Calculated properties

1. tetragonal K₂CoSnO₄ (I-4), neutral Sn vacancy (V_{Sn}), 32-atom cell: TPSSh computed max. energy gap near EF 2.004 eV, computed E_LUMO − E_HOMO 2.004 eV, M_tot per cell 16 Bohr magnetons, largest local spin magnetic moment μ_spin 2.870 Bohr magnetons
2. monoclinic RuCo₂Ni₃Al₆ (P2/m): AM05 electronic DOS in a window of about ±0.4 eV centered on the Fermi energy 0.441 states/eV per atom, spin polarization P close to the Fermi level 2.46 %, largest local spin magnetic moment μ_spin 0.212 Bohr magnetons
3. La2Pt3AgGe4 (C222), Zn substituting for Ge (site 3 of 3), 1 in 12: r2SCAN electronic DOS in a window of about ±0.4 eV centered on the Fermi energy 0.445 states/eV per atom
4. monoclinic Tl₂CuAsO₄ (P2₁), neutral Tl vacancy (V_{Tl}) (4-fold site), 32-atom cell: DD-RSH-CAM (remark: doubtful) computed max. energy gap near EF 1.994 eV